DFT results

[PET-MAD-S 1.6 (machine-learned potential)] Ca₂Mg₃InZn₈ (P-4m2, tetragonal): formation energy = -0.23 eV per atom
[DFT-PBEsol] HfCrRuAl (F-43m, cubic): formation energy = -0.39 eV per atom
[DFT (r2SCAN)] Ag6Al (R-3): formation energy = -0.02 eV per atom
[r²SCAN+rVV10] Ru₂Sn₃Pb (Fmm2, orthorhombic): formation energy = -0.04 eV per atom
[hybrid DFT (HSE06)] SnGe₂SiSe₈ (P2, monoclinic): formation energy = -0.38 eV per atom
[vdW-DF-C09] CoCu₈ (I4/mmm, tetragonal) (remark: doubtful: it includes the strain energy of another functional's geometry): formation energy = 0.08 eV per atom
[DFT (r2SCAN)] Nb₄GeSe₈ (F-43m, cubic): formation energy = -0.85 eV per atom
[MACE-MPA-0 (machine-learned potential)] FeCoPtNi (R3m, rhombohedral): formation energy = -0.01 eV per atom
[DFT-PBEsol] CaAg₂GeF₈ (Cmmm, orthorhombic): formation energy = -2.27 eV per atom
[DFT (r2SCAN)] Bi₅Sb₃O₁₄ (P-1, triclinic): formation energy = -1.37 eV per atom
[DFT-PBEsol] MgNi₂Ga (P4/mmm, tetragonal): formation energy = -0.32 eV per atom
[DFT-PBEsol] IrRh₆Co₇ (P3m1, trigonal): formation energy = 0.07 eV per atom
[DFT (r2SCAN)] Au₄Cu₂Zn₃ (C2/m, monoclinic): formation energy = -0.15 eV per atom
[revTPSS] Sc6ZnSb2 (P-62m): formation energy = -0.63 eV per atom
[DFT (r2SCAN)] CaY4Rh5 (P4/mmm): formation energy = -0.80 eV per atom
[PET-OMAD-S (machine-learned potential)] Y₂GaTe (R-3m, rhombohedral): formation energy = -0.99 eV per atom